Calculated properties

r²SCAN run on hcp Cd (P63/mmc) finished: near-Fermi-level density of states (DOS, window half-width ≈ 0.2 eV) = 0.205 states/eV per atom, mean Fermi speed = 15.01 10⁵ m/s
r²SCAN run on MnNi2Si (Fm-3m) finished: near-Fermi-level density of states (DOS, window half-width ≈ 0.2 eV) = 0.516 states/eV per atom, mean Fermi speed = 5.218 10⁵ m/s, spin polarization P close to the Fermi level = -24.98 %, largest atomic spin magnetic moment = 3.681 μ_B
PBE run on AuAg₂AsO₄ (I4̄2m, no. 121) (remark: doubtful) finished: near-Fermi-level density of states (DOS, window half-width ≈ 0.2 eV) = 0.093 states/eV per atom
LDA run on ScTaMo2 (P2/m) finished: near-Fermi-level density of states (DOS, window half-width ≈ 0.2 eV) = 0.982 states/eV per atom, mean Fermi speed = 4.104 10⁵ m/s
revPBE run on VN (Fm3̄m, no. 225), under 10 GPa finished: near-Fermi-level density of states (DOS, window half-width ≈ 0.2 eV) = 0.860 states/eV per atom, mean Fermi speed = 4.308 10⁵ m/s
PBEsol run on Ti₃Hf₂C₂N₃ (Imm2, no. 44), -1% (001) biaxial strain finished: near-Fermi-level density of states (DOS, window half-width ≈ 0.2 eV) = 0.347 states/eV per atom
optB88-vdW run on Pt₃NiGeSi₃ (Pm, no. 6) finished: near-Fermi-level density of states (DOS, window half-width ≈ 0.2 eV) = 0.295 states/eV per atom
PBEsol run on Hg₃Al (I4/mmm, no. 139) finished: near-Fermi-level density of states (DOS, window half-width ≈ 0.2 eV) = 0.336 states/eV per atom, mean Fermi speed = 12.62 10⁵ m/s
PBEsol+SOC run on ZrN (P63/mmc) finished: near-Fermi-level density of states (DOS, window half-width ≈ 0.2 eV) = 0.373 states/eV per atom, mean Fermi speed = 4.624 10⁵ m/s
r²SCAN run on rock-salt VC finished: near-Fermi-level density of states (DOS, window half-width ≈ 0.2 eV) = 0.540 states/eV per atom, mean Fermi speed = 4.868 10⁵ m/s, arithmetic mean of the Voigt and Reuss shear moduli = 230.3 GPa, Young's modulus (Voigt–Reuss–Hill average) = 558.7 GPa, stiffness matrix element C11 = 670.1 GPa, stiffness matrix element C12 = 151.7 GPa; vs lab value: shear modulus 157 GPa (298 K), Young's modulus 420 GPa
r²SCAN+D3(BJ)-ATM run on ScB₃N₄ (Imm2, no. 44), lattice fixed to that of AlB₃N₄ finished: near-Fermi-level density of states (DOS, window half-width ≈ 0.2 eV) = 0.175 states/eV per atom
WC run on NiFe (P6̄m2, no. 187) finished: near-Fermi-level density of states (DOS, window half-width ≈ 0.2 eV) = 0.821 states/eV per atom, mean Fermi speed = 3.430 10⁵ m/s, spin polarization P close to the Fermi level = -53.10 %, largest atomic spin magnetic moment = 2.508 μ_B; vs lab value: Fe0.5Ni0.5 (alloy, Fm-3m): ordered moment 2.6 μB (for Fe, neutron diffraction and magnetometry)